Crystal; Space group; Case; experiment; Method; Remark; Result
VMgPCl; P4/mmm, no. 123; -2.25% biaxial strain in the (001) plane; -; DFT (PBEsol); -; largest spin moment on one atom 2.468 μB
sphalerite (ZnS); -; -; band gap 3.6 eV (β, 0 K); HSE06@PBE; -; calculated smallest direct gap 3.425 eV
SnO2; P3221; -; SnO2 (rutile, P42/mnm): formation enthalpy -138.8 kcal/mol; PBE+D3(BJ); -; formation energy -1.2 eV per atom
AuMnP; P-62m, no. 189; -; -; MS2; -; magnetic moment 1.5 μB per atom
TlGeN2; P63/mmc; -; -; DFT (PBEsol); -; density of states within about 0.2 eV of the Fermi level 0.344 states/eV per atom
chalcopyrite CdSiAs2; -; -; electronic permittivity 11.6 (in the basal plane); DFT (PBEsol); doubtful: the k-mesh, or the interpolation on it, may be too coarse; mean electronic relative permittivity 14.18
TiZrPb2O6; R3m, no. 160; -; -; DFT (PBE); -; formation energy -2.5 eV per atom
B2 CdGd; -; on the lattice of TmCd; -; DFT-LDA; -; magnetic moment 3.7 μB per atom
Mg6S2SeTe3; Cm, no. 8; -; -; SevenNet-0 (machine-learned potential); -; volume 29 Å³ per atom
IrCuAl3; P3m1; -1.2% biaxial strain in the (10-10) plane; -; DFT (PBEsol); -; density of states within about 0.2 eV of the Fermi level 0.205 states/eV per atom
magnetite (Fe3O4); -; +2.4% biaxial strain in the (001) plane; unstrained Fe3O4 (Fd-3m): ordered moment 4 μB (powder, for Fe, 298 K, A (tetrahedral) site, room temperature uncertain); DFT (r2SCAN); not the ground state; "density of states within about 0.4 eV of the Fermi level 0.454 states/eV per atom; spin polarisation near the Fermi level -99.75 %; largest spin moment on one atom 4.042 μB"
ScN; P6_3mc, no. 186; on the lattice of InN; unstrained ScN (rock-salt, Fm-3m): smallest direct gap 2.1 eV; B3LYP; -; calculated smallest direct gap 4.486 eV
Ti2CSi; Pmmn; at 3 GPa; -; DFT-LDA; -; density of states within about 0.2 eV of the Fermi level 0.386 states/eV per atom
MnRe11C4; Amm2, no. 38; -; -; DFT (PBE); -; volume 12 Å³ per atom
ZrHf3O8; P-4m2, no. 115; +3% biaxial strain in the (110) plane; -; DFT (PBE); -; calculated smallest direct gap 4.212 eV
GeSi5; C2/m; -; -; Tersoff (force field); -; volume 20 Å³ per atom
ScLuSi2O7; C2/m, no. 12; C2 order with 67% unlike pairs; -; SevenNet-0 (machine-learned potential); -; formation energy -3.3 eV per atom
InAl5N6; P4/mmm, no. 123; -; -; DFT (PBEsol); -; volume 9 Å³ per atom
W2ZnCdO8; P2, no. 3; at 5 GPa; -; DFT (PBEsol); -; volume 11 Å³ per atom
Ni3B; Pnma, no. 62; -2.4% uniaxial strain along [010]; -; DFT (PBEsol); -; "density of states within about 0.4 eV of the Fermi level 0.887 states/eV per atom; energy relative to the unstrained cell 3.926 meV/atom; uniaxial stress, positive in tension -5.730 GPa"
SrCu2N2; P2/m; -; -; DFT (PBEsol); -; density of states within about 0.2 eV of the Fermi level 0.698 states/eV per atom
alpha-SnO; P4/nmm; +2% biaxial strain in the (001) plane, other dimensions held; -; DFT-LDA; -; "energy relative to the unstrained cell 7.498 meV/atom; mean in-plane stress, positive in tension 3.769 GPa"
Zn2CdTe3; C222_1, no. 20; -; -; DFT (PBE); -; formation energy -0.5 eV per atom
Zr3SiO8; P-43m, no. 215; -; -; DFT (r2SCAN); -; "lattice constant a 5.031 Å; density 5.604 g/cm³; mean distance to the nearest neighbour 1.904 Å; shortest distance from Zr to its first shell of neighbours 2.069 Å; longest distance from Zr to its first shell of neighbours 2.069 Å"